DFT results

Compound; Case; Functional; Remark; Result
gas-phase proton-transfer reaction Zr(CH₃O)₂Cl₂ + CH₃OH → Zr(CH₃O)₃Cl + HCl; -; ωB97X-D3(BJ); -; "entropy of activation at 298 K and 1 bar (singlet pathway, from separated reactants) -164.2 J/(mol K); ΔZPVE from the separated reactants to the singlet TS -7.4 kJ/mol"
homogeneous gas reaction in which Ir(CH₂CHCH₂)(CO)₃ oxidatively adds N₂H₄ to afford Ir(CH₂CHCH₂)(NH₂)₂(CO)₃; -; ωB97X-D3(BJ); -; "entropy of activation at 298 K and 1 bar (singlet pathway, from separated reactants) -119.7 J/(mol K); ΔZPVE from the separated reactants to the singlet TS -12.4 kJ/mol"
gas-phase abstraction Ru(cod)(CO)3 + CH3 → Ru(cyclo[CH2CH2CHCHCH2CHCHCH])(CO)3 + CH4; cod: 1,5-cyclooctadiene; ωB97X-D3(BJ); -; "activation entropy ΔS‡ at 298 K and 1 bar for the doublet pathway from isolated reactants -133.2 J/(mol K); ZPE correction to the doublet barrier height measured from the isolated reactants -3.9 kJ/mol"
gas-phase proton-transfer reaction BCl(OH)₂ + H₂O → B(OH)₃ + HCl; -; ωB97X-D3(BJ); -; "entropy of activation at 298 K and 1 bar (singlet pathway, from separated reactants) -144.0 J/(mol K); ΔZPVE from the separated reactants to the singlet TS 3.0 kJ/mol"
gas-phase proton-transfer reaction RhF₆ + H₂O₂ → Rh(OOH)F₅ + HF; -; ωB97X-D3(BJ); -; "entropy of activation at 298 K and 1 bar, quartet pathway, referenced to the separated reactants -117.0 J/(mol K); ΔZPE‡ (quartet path, from separated reactants) -2.6 kJ/mol"
gas-phase proton-transfer reaction WH₂(O)Cl₂ + H₂ → WH₃(O)Cl + HCl; -; ωB97X-D3(BJ) (ωB97X-V for some structures); -; "entropy of activation at 298 K and 1 bar (singlet pathway, from separated reactants) -116.3 J/(mol K); ΔZPVE from the separated reactants to the singlet TS 8.8 kJ/mol"
SnH₂Cl₂ + SiH₄ → SnH₃Cl + SiH₃Cl (gas-phase ligand exchange); -; ωB97X-D3(BJ); -; "entropy of activation at 298 K and 1 bar (singlet pathway, from separated reactants) -134.7 J/(mol K); ΔZPVE from the separated reactants to the singlet TS 6.2 kJ/mol"
gas-phase proton-transfer reaction ZrCl₃I + HI → ZrCl₂I₂ + HCl; -; ωB97X-D3(BJ); -; "entropy of activation at 298 K and 1 bar (singlet pathway, from separated reactants) -138.9 J/(mol K); ΔZPVE from the separated reactants to the singlet TS -2.8 kJ/mol"
gas-phase abstraction reaction of SnCl₂ with CH₃ to give SnCl and CH₃Cl; -; ωB97X-D3(BJ); -; "activation entropy ΔS‡ at 298 K and 1 bar for the doublet pathway from isolated reactants -118.5 J/(mol K); ZPE correction to the doublet barrier height measured from the isolated reactants 11.8 kJ/mol"
the gas-phase protolysis Ti(OH)Cl3 + H2O → Ti(OH)2Cl2 + HCl; -; ωB97X-D3(BJ); -; "entropy of activation at 298 K and 1 bar (singlet pathway, from separated reactants) -162.0 J/(mol K); ΔZPVE from the separated reactants to the singlet TS -4.8 kJ/mol"
the gas-phase reaction B(OtBu)3 → B(OH)(OtBu)2 + Me2C=CH2; -; PBE0-D3(BJ); not checked against measurements; ΔS‡ (298 K, 1 bar), one step 25 J/(mol K)
NbHF₄ + SiH₄ → NbH₂F₃ + SiH₃F (gas-phase ligand exchange); -; ωB97X-D3(BJ); -; "entropy of activation at 298 K and 1 bar (singlet pathway, from separated reactants) -141.6 J/(mol K); ΔZPVE from the separated reactants to the singlet TS 7.4 kJ/mol"
BCl(CH₂CH₃)₂ + Zn(C₂H₅)₂ → B(CH₂CH₃)₃ + Zn(C₂H₅)Cl (gas-phase ligand exchange); -; ωB97X-D3(BJ); -; "entropy of activation at 298 K and 1 bar (singlet pathway, from separated reactants) -200.8 J/(mol K); ΔZPVE from the separated reactants to the singlet TS 5.4 kJ/mol"
the gas-phase protolysis TiF4 + PH3 → Ti(PH2)F3 + HF; -; ωB97X-D3(BJ); -; "entropy of activation at 298 K and 1 bar (singlet pathway, from separated reactants) -136.1 J/(mol K); ΔZPVE from the separated reactants to the singlet TS -1.9 kJ/mol"
gas-phase oxidative addition WCp2 + H2S → WHCp2(SH); -; ωB97X-D3(BJ); -; "entropy of activation at 298 K and 1 bar relative to the separated reactants on the triplet path -135.8 J/(mol K); vibrational zero-point energy of the triplet transition state relative to that of the isolated reactants 1.3 kJ/mol"
SiH₃N(CH₃)₂ + TiCl₄ → SiH₂ClN(CH₃)₂ + TiHCl₃ (gas-phase ligand exchange); -; ωB97X-D3(BJ); -; "entropy of activation at 298 K and 1 bar (singlet pathway, from separated reactants) -202.5 J/(mol K); ΔZPVE from the separated reactants to the singlet TS 10.7 kJ/mol"